First-principles data

[transition-state theory on optB88-vdW//r2SCAN+rVV10] a-SiO₂ slab with 4.1 surface OH per nm², reaction HexSH → C6H13S* + H* (by S-H scission, opening one of the surface's Si-O bonds; HexSH = hexanethiol), surface cell area 1.45 nm², p = 10 Pa (remark: r2SCAN+rVV10 missed its lab check on sticking probabilities; a lower path may exist; one patch of a glass that a learned potential made; the product can fall back, so it assumes a further step that takes 1 s; the saddle covers only part of the step; the slab has a lower form; with estimated vibrations): log₁₀ of the net reaction rate per surface site (s⁻¹) at 150 °C, side reactions ignored = -11.5, log₁₀ of the net reaction rate per surface site (s⁻¹) at 250 °C, side reactions ignored = -11.6, log₁₀ of the net reaction rate per surface site (s⁻¹) at 350 °C, side reactions ignored = -12.0, log₁₀ of the net reaction rate per surface site (s⁻¹) at 450 °C, side reactions ignored = -12.4